Simulation summary

The etch step (*O)3Si(OH) + HF(g) + NH3(g) → (*O)2SiF(OH) + *OH + NH3(g) (HF breaking the Si-O back bond, with NH3 as the proton's relay) on amorphous SiO2 surface with 1.4 free OH/nm² (surface Si with pre-reaction bonds to O of 1.62, 1.64, 1.64 and 1.66 Å, of which the 1.66 Å one breaks, lateral cell area 1.45 nm²) was studied in transition-state theory on rev-vdW-DF2//r2SCAN+rVV10 (remark: r2SCAN+rVV10 missed its lab check on barriers; a higher saddle may lie on the way; one patch of a glass that a learned potential made; one site of one small amorphous model; the barrier may be largely the molecule's release from another site; the saddle may be that of another motion; the surface is metastable, as it has a lower form), where its decadic logarithm of the barrier-crossing rate constant in s⁻¹ from the adsorbed state at 25 °C equals -4.0, its decadic logarithm of the barrier-crossing rate constant in s⁻¹ from the adsorbed state at 250 °C equals 3.4 and its decadic logarithm of the barrier-crossing rate constant in s⁻¹ from the adsorbed state at 600 °C equals 7.4.